formula & space group & case & functional & remark & surface energy per unit area [J m-2] & measured \\
\hline
InAlSe3 & R32 & (10-10) surface, 7.8 Å film & PET-OMat-S+D3(BJ) (machine-learned potential) & - & 0.32 & - \\
HfTaSi2(11-20) slab & #166 & 5.5 Å thick layer & DFT-PBE & doubtful: it includes the strain energy of another functional's geometry & 1.97 & - \\
Be2Cd3S4Te(100) slab & #119 & 3.9 Å thick layer & PET-OMAD-S (machine-learned potential) & - & 0.30 & - \\
Ta3Ge4Si2(001) slab & #21 & 13.3 Å thick layer & DFT-r2SCAN & doubtful: it includes the strain energy of another functional's geometry & 1.85 & - \\
indium(II) telluride(101) slab & #140 & 5.4 Å thick layer & DFT-PBEsol & - & 0.22 & - \\
Ta2AsP(11-20) slab & #187 & 5.0 Å thick layer & DFT-PBEsol & - & 2.31 & - \\
lutetium nickel borocarbide(100) slab & #139 & 3.5 Å thick layer & DFT-r2SCAN & - & 2.41 & - \\
MgZnTe2(110) slab & #26 & 7.8 Å thick layer & DFT-PBE & - & 0.23 & - \\
Cd2SSe(11-20) slab & #166 & 8.0 Å thick layer & optB86b-vdW & doubtful: it includes the strain energy of another functional's geometry & 0.69 & - \\
InBP2(11-20) slab & #156 & 3.7 Å thick layer & DFT-PBE & - & 0.05 & - \\
α-quartz SiO2 & P3221 & (0001) surface, 5.5 Å film & Vashishta (force field) & - & 0.36 & SiO2 (quartz, P3121): mean surface energy = 0.78 J/m² (powder) \\
aluminium thiophosphate(100) slab & #82 & 8.3 Å thick layer & DFT (LDA) & doubtful: it includes the strain energy of another functional's geometry & 0.47 & - \\
thallium monoselenide(10-10) slab & #194 & 13.5 Å thick layer & DFT-PBE & - & 0.10 & - \\
TaWMo(100) slab & #42 & 6.4 Å thick layer & PET-OMat-S (machine-learned potential) & - & 3.36 & - \\
Co4HfZrSi4(010) slab & #12 & 3.7 Å thick layer & MACE-MPA-0 (machine-learned potential) & - & 2.33 & - \\
Ni3Cu2Al5(110) slab & #123 & 8.3 Å thick layer & WC & doubtful: it includes the strain energy of another functional's geometry & 1.74 & - \\
CuSe2 & Pnnm & (100) surface, 10.1 Å film & PET-OMat-S (machine-learned potential) & - & 0.39 & - \\
cubic zirconium(III) nitride(110) slab & - & 11.4 Å thick layer & DFT-PBEsol & doubtful: it includes the strain energy of another functional's geometry & 2.85 & - \\
perovskite lanthanum lutetium oxide(001) slab & - & 8.7 Å thick layer & PBE+D3(BJ) & doubtful: it includes the strain energy of another functional's geometry & 1.53 & - \\
HfNb2CN2(001) slab & #71 & 14.1 Å thick layer & DFT-PBEsol & - & 2.30 & - \\
β-ruthenium tetraphosphide(001) slab & #2 & 4.6 Å thick layer & DFT (LDA) & - & 1.76 & - \\
Cd2Hg3ZnTe6(010) slab & #8 & 13.5 Å thick layer & DFT-r2SCAN & doubtful: it includes the strain energy of another functional's geometry & 0.17 & - \\
Al3PAsSb(010) slab & #8 & 8.2 Å thick layer & MACE-MPA-0+D3(BJ) (machine-learned potential) & - & 0.84 & - \\
W3Ge2Si4(001) slab & #12 & 18.0 Å thick layer & DFT-PBEsol & - & 2.92 & - \\